Simulation summary

With r²SCAN, we obtain for Ta5Au (space group Cmmm) a stiffness coefficient c<sub>44</sub> of 86.4 GPa, a stiffness coefficient c<sub>55</sub> of 71.1 GPa and a stiffness coefficient c<sub>66</sub> of 65.8 GPa.